Simulation summary

Crystal	Symmetry	Case	Theory	Remark	Result
SiO₂ on Si₀.₇₅Ge₀.₂₅(110) coherently strained to Si	-	Si dangling bond (backed by three Si, a centre of the Pb family) near the interface, 0.9 Å into the Si0.75Ge0.25 from interface 1, total charge +1, reaction: Si-H + H on an anion → bare Si + H2	HSE06 + transition-state theory with a kT/h prefactor	one path at one site in one model; this method missed its lab check	log10 of the zero-point-corrected forward rate per second (at 125 °C) 4.9; log10 of the zero-point-corrected forward rate per second (at 400 °C) 8.4; log10 of the zero-point-corrected reverse rate per second (at 125 °C) 8.0; log10 of the zero-point-corrected reverse rate per second (at 400 °C) 10.2
4H-SiC	P63mc	Ga on Si's site, 4H polytype, hexagonal (h) Si site, charge -1	DFT-r2SCAN	-	distance from Ga to C (the 3 nearest C) 1.99 Å; stretching force constant between Ga and C (the 3 nearest C) 8.5 eV/Å²; distance from Ga to C (the 4th nearest C) 2.00 Å; stretching force constant between Ga and C (the 4th nearest C) 7.9 eV/Å²
one Sb atom on free-standing monolayer 1H-MoS2 with a 21.8° tilt boundary of pentagons and heptagons, with Mo-Mo bonds	-	-	r2SCAN+rVV10	not checked against measurements; the saddle is unconfirmed	barrier to pass through the sheet from where it lands 2.36 eV
gaseous BEtCl⁺	-	singlet, cation of: chloro(ethyl)boron	ωB97X-D3(BJ)	-	B-C distance (center to ligand) 1.486 Å; B-Cl distance 1.614 Å; C-B-Cl angle 179 degrees
pristine Cu(111)	-	reaction Ru(EtCp)2 → C14H17Ru* + H* (by C-H scission; Ru(EtCp)2 = bis(ethylcyclopentadienyl)ruthenium) at a full inhibitor layer of HCOOH (bound by HCOOH → CHO2* + ½ H2; 6.7 per nm²), less one molecule per cell,, 1.48 nm² surface unit cell	r2SCAN+rVV10	an unconfirmed saddle	reacting C-H distance at the transition state 1.88 Å; reacting H-Cu distance at the transition state 1.53 Å; reacting C-Cu distance at the transition state 2.10 Å
Ti adatom on Ru(0001)	-	before reaction with the surface	DFT-PBEsol	the same calculation in r2SCAN+rVV10 missed its lab check	binding energy against the free atom (positive if bound) 6.74 eV
diamond cubic Si	-	Cᵢ–Ga_Si complex, lowest-energy structure taken separately for each charge	DFT-HSE06	-	transition level above the valence band top at a hydrostatic volume change of -1.5% (0/-1) 0.743 eV; transition level above the valence band top at a hydrostatic volume change of +1.5% (0/-1) 0.758 eV; transition level above the valence band top at -2% biaxial strain in the (001) plane in the most favourable orientation (0/-1) 0.564 eV; transition level above the valence band top at +2% biaxial strain in the (001) plane in the most favourable orientation (0/-1) 0.554 eV; transition level above the valence band top at -1% strain under uniaxial stress along [110] in the most favourable orientation (0/-1) 0.667 eV; transition level above the valence band top at +1% strain under uniaxial stress along [110] in the most favourable orientation (0/-1) 0.672 eV
splitting of surface-bound AlH₂(N(CH₃)₃) into surface-bound AlH₂ and N(CH₃)₃ fragments on the (111) face of iridium	-	-	RPBE//rev-vdW-DF2	this method puts whole depositions too far uphill; a bond is so stretched that an adsorbate may be little more than its pieces	reaction energy (each species adsorbed separately) 0.79 eV
cubic Ag	Fm3̄m, #225	migration of a substitutional Mn impurity atom into a neighboring V_Ag, 2.9 Å hop along (0, 0.5, 0.5) in fractional coordinates	RPBE + a wind-force scattering model	the same calculation in r2SCAN missed its lab check	electron-wind coefficient K, the wind's effective charge times the resistivity (negative if pushed along the electron flow) (current along the jump) -95 μΩ cm
the gas-phase dissociative ionization e⁻ + Mo(NtBu)2Cl → Mo(NtBu)Cl + NtBu⁺ (rearranged) + 2 e⁻	-	-	B2GP-PLYP-D3(BJ)//ωB97X-D3(BJ)	not checked against measurements; spin-contaminated	thermochemical threshold energy at 0 K 10.88 eV
reaction Cu(acac)2* → Cu(acac)* + acac* on Al-terminated θ-CuAl2(001) precovered with 3.8 CH3 per nm²	-	1.83 nm² cell, acac: acetylacetonate	rev-vdW-DF2	this method missed its lab check on clean surfaces' barriers; the surface itself rearranges; it may split as it lands; the barrier may be far too high, as the path may not begin at the reactant's lowest pose; the layer rearranges into a higher form than its reference, and a lower one may exist; the search may have missed a lower arrangement of the layer; an earlier saddle may be higher	activation barrier from the adsorbed reactant 0.49 eV
gas-phase dissociative ionization e⁻ + GaMe(SMe) → Ga(SMe)⁺ + CH3 + 2 e⁻	-	-	CCSD(T)//ωB97X-D3(BJ)	not checked against measurements	thermochemical threshold energy at 0 K 9.49 eV
In-Ga-Zn oxide (amorphous, 1:1:4 metal atomic ratio)	-	O atom (bonded to 1 In, 1 Ga and 1 Zn; 3.95 Å from the defect) at interstitial H (charge -1; as a hydroxyl; nearest metals In at 2.4 Å, Zn at 2.5 Å, In at 2.6 Å, Zn at 2.6 Å and Ga at 3.5 Å)	DFT-r2SCAN	such values missed their lab check; a learned potential made the glass; it may ionize in a larger cell; metals trap two of the electrons, and in HSE06 such forms are almost never as stable as charge +1	quadrupole coupling C_Q of ¹⁷O 4.36 MHz; field-gradient asymmetry η 0.46
gas-phase ion-pair formation e⁻ + WF6(NHMe2) → WF6⁻ + HNMe2⁺ + e⁻	-	-	PBE0-D3(BJ)//ωB97X-D3(BJ)	not checked against measurements	thermochemical threshold energy at 0 K 5.69 eV
gas-phase reaction SiMe3(NHMe) → SiHMe3 + HN=CH2	-	-	PBE0-D3(BJ)	not checked against measurements	reaction enthalpy at 298 K 173.2 kJ/mol; reaction entropy at 298 K and 1 bar 144 J/(mol K)
α-quartz SiO₂	-	Mg_Si–F_O complex, in the q = -1 charge state	DFT-r2SCAN	such values missed their lab check	initial-state O 1s binding-energy shift from the perfect crystal (one atom 4.0 Å from the defect's centre) -0.61 eV; initial-state O 1s binding-energy shift from the perfect crystal (one atom 4.3 Å from the defect's centre) -0.69 eV; initial-state O 1s binding-energy shift from the perfect crystal (one atom 4.6 Å from the defect's centre) -1.09 eV
the reaction SiClI* → SiI* + Cl* on Si-terminated PtSi(011) (axes b < a < c)	-	-	RPBE//rev-vdW-DF2	-	activation barrier from the adsorbed reactant 0.29 eV
O segregant at the Ta-terminated Mo(110)/WC-type TaN(0001) coincidence interface	-	one solute atom per 1.05 nm², with TaN strained 1.4% and -0.7% to fit a 15:14 surface-cell match at 0.4° rotation	DFT-PBEsol	not checked against measurements; an idealized interface, with no sites tried inside the TaN	segregation energy from an interstitial site in bulk Mo (negative if bound) (most stable site) -2.42 eV
InGaZnO₄ glass	-	one H2 molecule, at one supercell's bottleneck, with a closest H–O contact of 1.86 Å and its centre 1.51 Å from the nearest atom of the empty host	PBE0-D3(BJ) on r2SCAN+rVV10 geometries	not checked against measurements; a learned potential made the glass; bonds of the glass change; for the intact gas, which may also react with the glass; the gas reacts beyond the saddle	barrier to permeation (highest point of the easiest path through the glass, relative to the free gas) 1.73 eV; barrier to diffusion (highest point of the easiest path through the glass, relative to the lowest site) 1.73 eV
Co(0001) surface with a full monolayer of hydrogen adsorbed at fcc sites	-	butanethiol adsorbed, 0.84 nm² surface unit cell	transition-state theory on r2SCAN+rVV10	not checked against measurements	Arrhenius activation energy of molecular desorption (250 °C) 0.48 eV; log10 of the prefactor of molecular desorption in s⁻¹ (250 °C) 16.7; log10 of the rate constant of molecular desorption in s⁻¹ (150 °C) 10.9; log10 of the rate constant of molecular desorption in s⁻¹ (250 °C) 12.0; log10 of the rate constant of molecular desorption in s⁻¹ (350 °C) 12.7
amorphous HfO2 on amorphous SiO2	-	Hf atom (bonded to 7 O at 2.03 to 2.33 Å; 0.2 Å into the amorphous HfO2 from the interface) in a stack	HSE06 ΔSCF	atoms' shifts narrowly missed their lab check; one small model of the interface; the frozen core made Hf's shifts 21% too large in test molecules	core-level Hf 4f binding-energy shift (relative to the mean line inside the amorphous HfO2) 0.72 eV
gas-phase ion-pair formation e⁻ + GeMeF3 → GeF3⁻ + CH3⁺ + e⁻	-	-	ωB97M-V//ωB97X-D3(BJ)	not checked against measurements	thermochemical threshold energy at 0 K 9.58 eV
the reaction SiH2I2* → SiHI2* + H* on Si-terminated NbSi2(10-12)	-	-	rev-vdW-DF2	not checked against measurements; an adsorbate has partly split	reaction energy (each species adsorbed separately) -0.19 eV
α-Si3N4	P31c	Zn on Si's site, on the 6c site with 4 N neighbours at a mean 1.73 Å	DD-RSH-CAM	this charge state isn't settled	distance from the Zn atom to its nearest neighbour, N (charge 0) 1.89 Å; displacement of the Zn atom from the lattice site (charge 0) 0.04 Å; distance from the Zn atom to its nearest neighbour, N (charge -1) 1.90 Å; displacement of the Zn atom from the lattice site (charge -1) 0.07 Å; distance from the Zn atom to its nearest neighbour, N (charge -2) 1.93 Å; displacement of the Zn atom from the lattice site (charge -2) 0.04 Å
amorphous In-Ga-Zn oxide (In:Ga:Zn = 10:1:1)	-	In atom (neighbours O at 2.12, 2.13, 2.15, 2.18, 2.29 and 2.31 Å; nearest metal In at 3.11 Å; 2.67 Å from the defect) at interstitial H (charge +1; as a hydroxyl; nearest metals In at 2.6 Å, In at 2.7 Å, In at 2.8 Å, Ga at 3.0 Å and In at 3.2 Å)	DFT-r2SCAN	such values missed their lab check, which had only other elements; a learned potential made the glass	quadrupole coupling C_Q of ¹¹⁵In -73 MHz; field-gradient asymmetry η 0.74
gaseous ZnMe(nPr)	-	name: methyl(propyl)zinc	ωB97X-D3(BJ)	-	zero-point energy 3.507 eV
hexagonal Re	P6₃/mmc, #194	V_Re migration, diffusion of the material's own atoms	PBEsol on r2SCAN geometries	not checked against measurements	migration barrier (in all three dimensions) 1.77 eV
the reaction Mo(CH2CHCH2)3* → Mo(CH2CHCH2)2* + CH2CHCH2* on Mo(110)	-	-	harmonic transition-state theory on rev-vdW-DF2	this method missed its lab check on barriers	log10 of the forward rate constant in s⁻¹ (200 °C) 12.2; log10 of the forward rate constant in s⁻¹ (300 °C) 12.3; log10 of the forward rate constant in s⁻¹ (400 °C) 12.4; log10 of the backward rate constant in s⁻¹ (300 °C, per site at unit coverages) 1.6
gas-phase reaction InH3(SMe2) → InH3 + Me2S	-	-	a collision-limit estimate on r2SCAN-D4//PBE0-D3(BJ)	not checked against measurements	log10 of an upper bound on the high-pressure rate constant in s⁻¹ (200 °C) 8.8; log10 of an upper bound on the high-pressure rate constant in s⁻¹ (300 °C) 10.1; log10 of an upper bound on the high-pressure rate constant in s⁻¹ (400 °C) 11.0
hydroxylated tetragonal SrTiO3(001), SrO-ended, with 3.3 OH that bridge two Sr and 3.3 lattice OH per nm²	-	etch step *Sr + *OH + HF(g) + NH3(g) → *Sr-F + H2O(g) + NH3(g) (HF turning OH into H2O, with NH3 as the proton's relay, with its F going to Sr), surface unit cell of 1.21 nm²	HSE06-D3(BJ)//r2SCAN+rVV10	not checked against measurements; a barrierless path may exist; a higher saddle may lie on the way; the saddle covers only a later part of the step; the saddle may be that of another motion; the surface is metastable, as it has a lower form	activation barrier (from the start of the path) 0.04 eV; transition-state energy (relative to the separated reactants) -1.56 eV; overall barrier (largest rise from any state to a later one, desorption included) 1.25 eV
baddeleyite-type HfO₂	-	Hfᵢ defect, charge -1, spin 1/2, about C1 symmetry, nucleus: O with 4 Hf at 2.10 to 2.26 Å, 3.26 Å from the atom with the most spin	DD-PBE0 on HSE06 geometries	-	isotropic ¹⁷O hyperfine coupling a -19.9 MHz; axial ¹⁷O hyperfine coupling b (A∥ = a + 2b) -4.58 MHz; quadrupole coupling eQVzz/h of ¹⁷O -1.05 MHz; net spin on the atom (in its Voronoi cell) 0.064 electrons
the gas-phase reaction Ru(tmm)(CO)2 + Si(NH2)(OSiH3)3 → RuH(NHSi(OSiH3)3)(tmm)(CO)2	-	second reactant: a molecular model of an amino group on oxide; surface modeled: silicon oxynitride; tmm: trimethylenemethane	r2SCAN-D4//ωB97X-D3(BJ)	not checked against measurements; the pair has a much lower bound form, so the molecule may stay on the site instead; a species has a lower, rearranged form; a species is a high-lying triplet, not what would really form	reaction enthalpy at 298 K 119.2 kJ/mol